DFT results

Task: estimate the LDA result for a 4 ML WSe2 film with layer sequence (AbA)(CaC)(BcB)(CbC) (bottom-up stacking notation, uppercase anions) (remark: not checked against measurements).
Answer: lattice constant (fixed at the monolayer value) 3.252 Å, dipole potential step (upper vacuum relative to lower vacuum) 131.6 mV and perpendicular 2D polarization P⊥ (positive from bottom to top) 1.165 pC/m

Task: estimate the rev-vdW-DF2 result for a 5-layer stack of BN in Ab Bc Cb Ac Cb stacking (bottom-up stacking notation, uppercase anions) (remark: not checked against measurements).
Answer: lattice constant (fixed at the monolayer value) 2.509 Å, layer-layer binding energy per vdW interface 21.26 meV Å⁻², dipole potential step (upper vacuum relative to lower vacuum) 133.7 mV and perpendicular 2D polarization P⊥ (positive from bottom to top) 1.184 pC/m